Computed values

At the DFT (r2SCAN) level, LuSc2Ga2N5 (R-3m) shows a frequency of the lowest Γ-point optical mode (negative values denote imaginary frequencies) of 69.05 cm-1 and a κph(300 K) perpendicular to the c axis of 6.141 W/(m K).
According to hybrid DFT (HSE06), Hf4BN (Cmmm, #65) has a calculated band gap of 0.00 eV.
At the DFT-PBEsol level, Sr2CoAuO (P4/mmm) shows a S-wave velocity of the polycrystalline material of 2.232 km/s and a Debye temperature (elastic) of 273.7 K.
According to OFR2, SrZn3O4 (Pm-3m) has an atomic volume of 11.9 Å^3/atom.
At the DFT-PBEsol level, Li3NaRb2Cs2S4 (Fmm2, #42) shows an E_form of -1.19 eV atom⁻¹.
At the PBEsol+D3(BJ) level, HInS2 (R3m, #160) shows a calculated minimum vertical band gap of 2.025 eV.
At the DFT-PBEsol level, cubic cesium cadmium chloride (remark: doubtful) shows a direction-averaged hole mass mh (harmonic mean) of 0.560 m₀.
At the PET-OMat-S (machine-learned potential) level, ordered Hf0.75Ti0.25O2 (C2/m, #12) shows a frequency of the lowest Γ-point optical mode (negative values denote imaginary frequencies) of 62.47 cm-1.
According to hybrid DFT (HSE06), BaV2PdO8 (P-3) has a calculated minimum vertical band gap of 3.457 eV.
According to HSE06+D3(BJ), silver tetrachloroaurate (C2/c, #15) ((001) biaxial strain, ε∥ = +2%, ε⊥ = 0) has a calculated band gap of 2.06 eV.
According to SevenNet-0 (machine-learned potential), Si6CSn2Ge3 (C2, #5) (+0.8% (001) biaxial strain) has an elastic strain energy of 0.869 meV/atom and an average in-plane stress (σxx + σyy)/2 (tensile > 0) of 0.853 GPa.
At the WC level, Zn3Cd4S5Te2 (R3m, #160) (remark: doubtful: it includes the strain energy of another functional's geometry) shows an E_form of -0.55 eV atom⁻¹.